Computed values

Calculations on a two-dimensional structure of Al1 Se1 (with the lattice vectors of GaSe) with PBE0@PBE yield an ionization potential of 6.6 eV.
With PET-MAD-S 1.6+D3(BJ) (machine-learned potential), we obtain for Al1 Ga3 N4 (P-43m, cubic) ((001) plane strained biaxially by -0.8%) a volume of 11 A^3/atom.